First-principles data

DFT-HSE06 run on zinc-blende GaAs (F-43m), Be on Ga's site next to a vacancy of As, net spin 0 μB at charge +2 and 1 μB at charge +1 (remark: one charge is never the lowest (negative U)) finished: mass-weighted displacement ΔQ between charge states +2 and +1 = 5.19 amu^½ Å, ΔR_max between charge states +2 and +1 = 0.34 Å
DFT-r2SCAN run on HfZrO4 (Pc), oxygen divacancy (Vac(O)–Vac(O)), O sites coordinated by 2 Hf + 2 Zr (mean bond 2.19 Å) and by 2 Hf + 2 Zr (mean bond 2.19 Å), magnetic moment 1 μB for q = +1 and 0 μB for q = 0, q = +1 in its metastable geometry finished: mass-weighted displacement ΔQ between charge states +1 and 0 = 2.66 amu^½ Å, ΔR_max between charge states +1 and 0 = 0.14 Å
DFT-HSE06 run on alpha-quartz SiO2 (P3221), C–K defect pair (C(O)–K(i)), N↑ − N↓ equivalent to 2 μB at q = +1 and 1 μB at q = 0, higher-lying local minimum at q = +1 finished: mass-weighted displacement ΔQ between charge states +1 and 0 = 8.18 amu^½ Å, ΔR_max between charge states +1 and 0 = 1.14 Å
DFT-r2SCAN run on monoclinic HfO2, C–vacancy defect pair (C(O)–Vac(O)), O sites: CN = 3 to Hf, d_avg = 2.08 Å, and CN = 3 to Hf, d_avg = 2.08 Å, M = 1 μB (q = +3), 0 μB (q = +2), metastable at q = +2 (remark: it has rearranged away from the named sites; one charge is never the lowest (negative U)) finished: mass-weighted displacement ΔQ between charge states +3 and +2 = 3.62 amu^½ Å, ΔR_max between charge states +3 and +2 = 0.20 Å
DFT-r2SCAN run on Si, In–Se defect pair (In(Si)–Se(Si)), total magnetization (μB): 0 for q = +1, 1 for q = 0 finished: mass-weighted displacement ΔQ between charge states +1 and 0 = 1.22 amu^½ Å, ΔR_max between charge states +1 and 0 = 0.08 Å
HISS run on α-Al2O3 (R-3c), Zn on Al's site next to interstitial H, net spin 1 μB at charge -1 and 0 μB at charge -2 (remark: one charge is never the lowest (negative U); the pair isn't bound at some charges) finished: mass-weighted displacement ΔQ between charge states -1 and -2 = 2.74 amu^½ Å, ΔR_max between charge states -1 and -2 = 0.29 Å
DFT-HSE06 run on rutile (TiO2), Co on the Ti site, total magnetization (μB): 4 for q = -1, 3 for q = -2 (remark: the spin is unsure; depends on the cell's size) finished: mass-weighted displacement ΔQ between charge states -1 and -2 = 2.08 amu^½ Å, ΔR_max between charge states -1 and -2 = 0.08 Å
DFT-r2SCAN run on rutile SnO2 (P42/mnm), Sc on Sn's site, net spin 1 μB at charge 0 and 0 μB at charge -1 (remark: depends on the cell's size) finished: mass-weighted displacement ΔQ between charge states 0 and -1 = 0.36 amu^½ Å, ΔR_max between charge states 0 and -1 = 0.01 Å
HISS run on monoclinic Ga2O3, P on the O site, O sublattice position coordinated by 4 Ga atoms, mean separation 2.01 Å, total spin magnetization 0 μB (charge state +5), 1 μB (charge state +4) (remark: it has rearranged away from the named sites; the same atoms are lower as another defect; one charge is never the lowest (negative U); an unsure charge correction) finished: mass-weighted displacement ΔQ between charge states +5 and +4 = 4.28 amu^½ Å, ΔR_max between charge states +5 and +4 = 0.47 Å
HISS run on MgO, Fe on the Mg site, total magnetization (μB): 4 for q = 0, 3 for q = -1 finished: mass-weighted displacement ΔQ between charge states 0 and -1 = 1.20 amu^½ Å, ΔR_max between charge states 0 and -1 = 0.13 Å
HISS run on 4H-SiC (P63mc), Cl on C's site next to interstitial H, on the quasi-cubic site of C, net spin 1 μB at charge +1 and 0 μB at charge 0, in a metastable form at charge 0 (remark: depends on the cell's size) finished: mass-weighted displacement ΔQ between charge states +1 and 0 = 1.10 amu^½ Å, ΔR_max between charge states +1 and 0 = 0.14 Å
DFT-HSE06 run on an O vacancy near the interface of HfSiO4 on Si(001), 0.8 Å into the amorphous HfSiO4 from interface 1, the upper (001) face of Si against HfSiO4, at a site bonded to 2 Si (remark: one site in one model; one charge is only metastable; a nearby site is lower; a lower state of another sort isn't counted; this method missed its lab check; includes rebonding) finished: mass-weighted displacement ΔQ between charge states +1 and 0 = 12.1 amu^½ Å
DFT-HSE06 run on bixbyite In2O3, Cd on the In site, In sublattice position coordinated by 6 O atoms, mean separation 2.19 Å, total spin magnetization 2 μB (charge state +1), 1 μB (charge state 0) (remark: the same atoms are lower as another defect) finished: mass-weighted displacement ΔQ between charge states +1 and 0 = 2.69 amu^½ Å, ΔR_max between charge states +1 and 0 = 0.11 Å
HISS run on m-ZrO2, Mn on the Zr site, total magnetization (μB): 4 for q = -1, 5 for q = -2 finished: mass-weighted displacement ΔQ between charge states -1 and -2 = 2.83 amu^½ Å, ΔR_max between charge states -1 and -2 = 0.25 Å
HISS run on GaN, P–vacancy defect pair (P(N)–Vac(N)), N↑ − N↓ equivalent to 0 μB at q = +1 and 1 μB at q = 0, higher-lying local minimum at q = +1 finished: mass-weighted displacement ΔQ between charge states +1 and 0 = 3.09 amu^½ Å, ΔR_max between charge states +1 and 0 = 0.20 Å
HISS run on beta-Si3N4, Ti–vacancy defect pair (Ti(Si)–Vac(N)), N sublattice position coordinated by 3 Si atoms, mean separation 1.73 Å, total spin magnetization 1 μB (charge state 0), 0 μB (charge state -1) finished: mass-weighted displacement ΔQ between charge states 0 and -1 = 2.02 amu^½ Å, ΔR_max between charge states 0 and -1 = 0.19 Å
DD-r2SCAN run on zinc-blende SiGe, C–vacancy defect pair (C(Si)–Vac(Ge)), chemically ordered alloy, total spin moment of 0 μ_B in the 0 charge state and 1 μ_B in the -1 charge state (remark: the same atoms are lower as another defect; the spin is unsure; may be a broken-symmetry spin state) finished: mass-weighted displacement ΔQ between charge states 0 and -1 = 5.41 amu^½ Å, ΔR_max between charge states 0 and -1 = 0.52 Å
DFT-r2SCAN run on AlN, B–H defect pair (B(Al)–H(i)), total magnetization (μB): 0 for q = +1, 1 for q = 0 (remark: one charge is never the lowest (negative U)) finished: mass-weighted displacement ΔQ between charge states +1 and 0 = 1.18 amu^½ Å, ΔR_max between charge states +1 and 0 = 0.18 Å
DFT-r2SCAN run on zinc-blende CdTe (F-43m), Nb on Cd's site, net spin 1 μB at charge +2 and 2 μB at charge +1 (remark: one charge would lose its carrier to a band) finished: mass-weighted displacement ΔQ between charge states +2 and +1 = 2.72 amu^½ Å, ΔR_max between charge states +2 and +1 = 0.07 Å
DFT-HSE06 run on InGaZnO4 (P2/m), N–H defect pair (N(O)–H(i)), cation-ordered model, O sublattice site surrounded by 2 Ga + 2 Zn at 2.03 Å on average, spin moment 1 μB at charge +1 and 0 μB at charge 0, higher-energy local minimum at charge 0 (remark: one charge is never the lowest (negative U); the pair isn't bound at some charges) finished: mass-weighted displacement ΔQ between charge states +1 and 0 = 4.82 amu^½ Å, ΔR_max between charge states +1 and 0 = 0.45 Å